Calculated properties

Compound; Symmetry; Functional; N(E) within ~0.4 eV of EF [states/eV per atom]; GH [GPa]; Polycrystalline Young's modulus (Hill) [GPa]; C11 [GPa]; C12 [GPa]; C44 [GPa]
cubic HfZr3N; Pm-3m, No. 221; DFT (r2SCAN); 0.800; 78.00; 197.9; 221.7; 103.2; 93.78